compound & case & method & remark & energy of substitutional H relative to the lowest-energy H configuration there [eV] & ΔE(H_i) relative to the most stable H state there [eV] \\
\hline
GB diffusion of H in the Σ5 (310)[001] symmetric tilt GB of fcc Cu & - & r2SCAN & this method missed its lab check & 0.56 & 0.00 \\
H diffusion along the coincidence interface of Mo(110) with N-terminated wurtzite AlN(000-1) & coincidence-site match of 6:5 surface cells, θ = 19.5°, AlN strain 1.4%, -0.6% & r2SCAN & this method missed its lab check; an idealized interface & 0.26 & 0.00 \\
diffusion of hydrogen along the Σ3 (111)[1-10] symmetrical tilt grain boundary in face-centered cubic aluminum & - & RPBE & the same calculation in r2SCAN missed its lab check & 0.26 & 0.00 \\
boundary diffusion of H in fcc Au along the Σ11 (113)[1-10] symmetric tilt boundary & - & PBEsol & the same calculation in r2SCAN missed its lab check & 0.44 & 0.00 \\